Calculated properties

- ZnMoO4 [P21/c, #14], vanadium incorporated on the Mo sublattice, 1 out of 4: GGA-PBEsol substitution energy E_sub 1.18 eV
- MgTiZn2 [Fm-3m, #225]: r²SCAN+D3(BJ) density of states within about 0.2 eV of the Fermi energy 0.481 states/eV per atom, ⟨v_F⟩ 3.814 10⁵ m/s
- Ba4Mg5Y(110) slab [P4/mmm, #123], t_film = 11.6 Å: optPBE-vdW density of states within about 0.2 eV of the Fermi energy 1.183 states/eV per atom
- TiSi3O8 [P3m1, #156]: BEEF-vdW (remark: doubtful: it includes the strain energy of another functional's geometry) ΔE_mix vs. P63/mmc SiO2 and P63/mmc TiO2 26.32 meV per atom
- W3Si5C8 [Cm, #8], Al incorporated on the Si sublattice (site 5 of 5), 1 out of 10: WC density of states within about 0.4 eV of the Fermi energy 0.208 states/eV per atom
- La6RhCo2(11-20) slab [P-31m, #162], t_film = 13.9 Å: r²SCAN work function φ 2.57 eV
- Gd3CuO6 [P-1, #2]: LDA+U+SOC largest local spin magnetic moment μ_spin 6.811 μ_B, max. abs. orbital moment on a single atom 0.014 μ_B
- Al3AsSb2(100) slab [I-4m2, #119], t_film = 6.4 Å: HISS calculated band-gap energy 0.71 eV
- Mg3La4Sc(110) slab [P4/mmm, #123], t_film = 5.5 Å: HSE calculated band-gap energy 0.00 eV
- ordered SrTa0.5Nb0.5O3 [P4/mmm, #123], neutral Nb on the Ta site, supercell size: 40 atoms, reference: pure elements: HSE (remark: doubtful: it includes the strain energy of another functional's geometry) E_f 0.20 eV
- MgAg3ZnGa(001) slab [P21/m, #11], t_film = 8.9 Å: rMS-RPBEl (remark: doubtful: it includes the strain energy of another functional's geometry) surface energy σ 0.73 J/m²
- Ga2AsSb [Cm], Cd substituting for Ga (site 8 of 8), 1 in 24: GGA-PBEsol cell length a 13.87 Å, cell length b 4.129 Å, lattice parameter c 14.53 Å, average distance from the impurity site to the 4 nearest atoms 2.666 Å, relative variation of the volume per atom 0.226 %